Calculated properties

crystal, case, method, remark, result
polar Pca2₁ ZrO₂ containing Mg on 6.25% of cation sites together with compensating O-site vacancies on 3.12% of O sites, "biaxially strained (+2%) (001) film, one Zr₃₀Mg₂O₆₂ special quasi-random supercell, monodomain state, direction 1 the long axis and direction 3 the polar axis, with P measured from fluorite", DFT (PBEsol), not checked against measurements, elastic stiffness C11 231 GPa; elastic stiffness C22 324 GPa; elastic stiffness C33 331 GPa; elastic stiffness C23 106 GPa; elastic stiffness C13 73 GPa; elastic stiffness C12 69 GPa
0.5 ML O(3-fold hollow)/Mo(110)-(2×1), "surface Mo atom (bonded to H, O and 10 Mo, and to O of the adsorbate; 1.1 Å below the adsorbate-free surface's top heavy atom) beside reacted acetylacetone (enol) (split into C5H7O2 (on Mo) and H (on Mo)), surface coverage 0.89 nm⁻²", r²SCAN ΔSCF on r²SCAN+rVV10 geometries, "its lab check passed, but had no case like this; other products may be lower", "EB(Mo 3d5/2) (EF = 0, calibrated to one experimental line) 228.26 eV; Mo 3d5/2 binding energy shift relative to the substrate peak 0.37 eV; initial-state contribution to the substrate-referenced molybdenum 3d5/2 binding-energy shift 0.52 eV; core-hole screening contribution to the Mo 3d5/2 BE shift relative to the substrate signal -0.15 eV"